DFT results

[PBEsol] Ti4Ru5Si(101) surface (P4/mmm, no. 123), 11.9 Å film: work function = 3.75 eV
[PBEsol+D3(BJ)] KLiCu2Br4 (I222), Zn substituting for Li, 1 in 4: calculated widest gap near the Fermi level = 1.283 eV, calculated gap between filled and empty levels = 0.000 eV
[PBEsol] Sr2Fe2OSe2F2 (I4/mmm, no. 139): formation energy = -2.00 eV per atom
[mBEEF] TiNb2Ga2(100) surface (P4/mbm, no. 127), 13.6 Å film: calculated band gap = 0.00 eV
[HSE06] ScTiIrNi (F-43m), (110) surface, 10.9 Å film: density of states within about 0.2 eV of the Fermi level = 0.525 states/eV per atom
[HSE06] Ga4B2N4AsP (Cm, no. 8): mean electron effective mass = 0.33 electron masses
[PET-OMat-S (machine-learned potential)] Sc3In2Te6 (C2/m, no. 12): bulk modulus = 29 GPa
[PBEsol+U] CaMnGe2O7 (C2, no. 5): largest spin moment on one atom = 3.085 μB
[BEEF-vdW] PdCuZnAl(110) surface (F-43m, no. 216), 8.4 Å film: calculated band gap = 0.00 eV
[SevenNet-0 (machine-learned potential)] BaAgSbSe3 (P21/m, no. 11), point defect Mg_Sb, 1 in 4: substitution energy = -1.88 eV
[PET-OMat-S (machine-learned potential)] Cd5Zn2S7 (P1, no. 1), point defect Al_Cd (site 5 of 5), 1 in 10: substitution energy = -0.43 eV
[r2SCAN] Fe5B2 (Cmmm), (100) surface, 5.8 Å film: work function = 4.20 eV